With r²SCAN, we obtain for a (102)-oriented surface of tetragonal Cd2 Hg1 Mg1 Se4 in I-42m, No. 121 a surface energy γ of 0.36 J/m^2.
Calculations on the (010) surface of Sr2ZnWO6 in P21/c with r²SCAN yield a surface energy γ of 1.01 J/m^2.
With r²SCAN, we obtain for a (301)-oriented surface of tetragonal Fe1 Ir1 O4 in I41md, No. 109 a surface energy γ of 1.44 J/m^2.
Calculations on a (100)-oriented surface of rocksalt scandium bismuthide with GGA-PBEsol yield a surface energy γ of 0.58 J/m^2.